Within ωB97X-D3(BJ), gaseous GeF2I2 (name: difluorodiiodogermane) is found to have a Ge-F distance (center to ligand) of 1.719 Å, a Ge-I distance (center to ligand) of 2.441 Å, a F-Ge-F angle of 104 degrees, a F-Ge-I angle of 109 degrees and a I-Ge-I angle of 115 degrees.

Within ωB97M-V/SMD//B3LYP-D4 with no outer waters, [V(OH)(H2O)5]⁺ dissolved in water (octahedral, quartet) is found to have a Wiberg bond order from V to hydroxide of 0.42, a lowest Wiberg bond order from V to water of 0.21 and a highest Wiberg bond order from V to water of 0.23.

A free-standing 1.17 nm thick (11-20) film of TaN in P-6m2 (8 atomic layers, 300 K, current along [0001]) was studied in r2SCAN (remark: not checked against measurements; magnetic here, unlike the bulk, perhaps spuriously; functionals differ widely on its moments; another spin state competes), where its ballistic conductance per width (Fermi level shifted by -0.2 eV) equals 5.12 G₀/nm, its ballistic conductance per width (Fermi level shifted by -0.1 eV) equals 5.65 G₀/nm, its ballistic conductance per width (Fermi level shifted by +0.1 eV) equals 5.80 G₀/nm and its ballistic conductance per width (Fermi level shifted by +0.2 eV) equals 4.86 G₀/nm.

Within PBE0-D3(BJ)//ωB97X-D3(BJ), the product complex of the gas-phase abstraction TiCpCl3 + H → TiCpCl2 + HCl (doublet) (remark: not checked against measurements) is found to have an enthalpy at 298 K relative to the separated reactants of -110.3 kJ/mol.

an isolated pair of neutral Al and Zr atoms (lowest electronic state found, relative to the separate atoms) was studied in scalar-relativistic LDA (remark: not checked against measurements), where its interaction energy (1.1 Å apart) equals 68.48 eV, its interaction energy (1.2 Å apart) equals 44.51 eV, its interaction energy (1.3 Å apart) equals 28.73 eV, its interaction energy (1.4 Å apart) equals 18.50 eV, its interaction energy (1.5 Å apart) equals 11.63 eV and its interaction energy (1.6 Å apart) equals 7.027 eV.

anatase-phase TiO2 with 1 Be substituted for Ti and 1 O atom removed in a cell of 16 formula units (lowest arrangement found, stress-free, space group P1, the ideal anatase cell's axes a ≤ b, single domain at 0 K and fixed strain) was studied in LDA (remark: the same calculation in r2SCAN+rVV10 missed its lab check; the cell is polar, so this may be a frozen ferroelectric's response), where its mean static permittivity equals 35.8, its static permittivity along a equals 41.6, its static permittivity along b equals 42.5 and its static permittivity along c equals 23.2.

AgTaO3 crystallized as a defect pyrochlore (stress-free, space group F-43m) was studied in r²SCAN+rVV10 (remark: not checked against measurements; the defect-pyrochlore cell's phonons weren't tested), where its shortest lattice constant equals 10.383 Å, its middle lattice constant equals 10.383 Å, its longest lattice constant equals 10.383 Å, its volume per formula unit equals 69.97 Å³ and its largest displacement from an ideal site equals 0.39 Å.

Within HISS, interstitial O in a non-crystalline In-Ga-Zn mixed oxide (In:Ga:Zn = 2:1:3 by moles of metal) (at a site where it rests at charge 0 as a peroxide ion, with O bonded to Zn at 2.14 Å, In at 2.27 Å, In at 2.34 Å, and O bonded to Zn at 2.06 Å, Zn at 2.07 Å, Ga at 2.23 Å) (remark: a learned potential made the glass; not checked against measurements, and a related check on crystals missed; a single hole may be bound too weakly; one site in one model; includes a lasting rearrangement of the glass) is found to have a transition level below conduction band (-1/-2) of 1.26 eV and a transition level above valence band (-1/-2) of 1.87 eV.

Within HSE06 on r²SCAN geometries, an O atom (bonded to 3 In and 1 Zn; 2.90 Å from the defect) at interstitial H (charge +1; as a hydroxyl; nearest metals In at 2.5 Å, In at 2.6 Å, Zn at 2.8 Å, In at 3.1 Å and Ga at 3.3 Å) in non-crystalline In–Ga–Zn oxide with [In]:[Ga]:[Zn] = 10:1:1 (remark: such values missed their lab check; a learned potential made the glass) is found to have a quadrupole coupling C_Q of ¹⁷O of 2.49 MHz.

the surface reaction CHC(C)O_ads → CC(C)O_ads + H_ads on single-crystal Mo(321) was studied in r²SCAN+rVV10//rev-vdW-DF2 (remark: the same calculation in rev-vdW-DF2 missed its lab check), where its activation barrier from the adsorbed reactant equals 0.97 eV.

nitrogen incorporated in place of oxygen in an amorphous In-Zn-O network (In-to-Zn ratio of 5 to 1) (at an O site originally bonded to Zn at 2.07 Å, In at 2.16 Å, In at 2.19 Å, In at 2.33 Å) was studied in HISS (remark: a learned potential made the glass; not checked against measurements, and a related check on crystals missed; one site in one model), where its reaction energy of filling the O vacancy (negative if favourable) (from ½N2, charge 0 when empty and -1 when filled, Fermi level at the conduction band minimum) equals -0.47 eV and its reaction energy of filling the O vacancy (negative if favourable) (from ½N2, charge +2 when empty and -1 when filled, Fermi level at the conduction band minimum) equals 0.91 eV.

A C atom (in a molecule with no bond to the surface; bonded to N and 2 C; C-N 1.36 Å, C-C 1.39 to 1.41 Å) of intact adsorbed benzotriazole on amorphous SiO2 with 4.1 OH groups/nm² (coverage 0.69 per nm²) was studied in PBEsol ΔSCF on r²SCAN+rVV10 geometries (remark: its lab check passed, but had no case like this; one small patch, and a learned potential made the glass; the surface is metastable, as it has a lower form), where its core-level C 1s binding energy (from the vacuum level of the adsorbate-free surface, calibrated to one measured line) equals 291.58 eV.

Within r²SCAN+rVV10, SiH2(NEt2)2 adsorbed on fluorinated wurtzite ZnO(10-10), with 11.9 F per nm² (coverage 0.50 per nm², intact) (remark: the surface is metastable, as it has a lower form; a bond of the surface opens) is found to have a deformation energy of the surface of 0.96 eV, a deformation energy of the adsorbate of 0.39 eV, an interaction energy of the deformed adsorbate and surface of -3.04 eV and a nonlocal dispersion term of the adsorption energy of -0.57 eV.

the (301) twin–matrix interface in NiSi (structure type MnP) was studied in r2SCAN (remark: not checked against measurements), where its grain boundary energy equals 0.71 J/m² and its excess volume per area equals 0.18 Å.

Within r²SCAN on r²SCAN+rVV10 geometries, hexagonal La2O3(0001) hydroxylated to 10.0 OH groups/nm² (remark: one of several forms of this termination; the surface is metastable, as it has a lower form) is found to have an electronic dielectric constant (in the middle of a thin slab, along its normal) of 4.2.

the gas-phase ion-pair formation e⁻ + AlEtCl2 → AlCl2⁻ + C2H5⁺ + e⁻ was studied in r²SCAN-D4//ωB97X-D3(BJ) (remark: not checked against measurements), where its thermochemical threshold energy at 0 K equals 9.22 eV.